Calculated properties

Formula  Symmetry  Case  Theory  Result
As2 Cd1 O6  P$\bar{3}$1m  -1.5% biaxial strain in the (0001) plane  PBEsol  E$_{strain}$ 6.810 meV atom⁻¹; average in-plane stress (tensile positive) -6.279 GPa
Ge1 Hf2 O6 Sn1  -  nanosheet, +0.5% biaxial strain in its plane  SevenNet-0 (machine-learned potential)  E$_{strain}$ 0.437 meV atom⁻¹; mean in-plane stress (σ$_{xx}$ + σ$_{yy}$)/2 (negative in compression) 0.561 N/m
tetragonal WSi$_{2}$  -  -1.5% biaxial strain in the (001) plane, other dimensions held  PET-OMat-S (machine-learned potential)  E$_{strain}$ 10.62 meV atom⁻¹; average in-plane stress (tensile positive) -8.509 GPa
Si5 Sn7  P3m1  +2.4% uniaxial strain along [11-20]  PBEsol  E$_{strain}$ 2.739 meV atom⁻¹; longitudinal stress in uniaxial tension (+) or compression (−) 1.288 GPa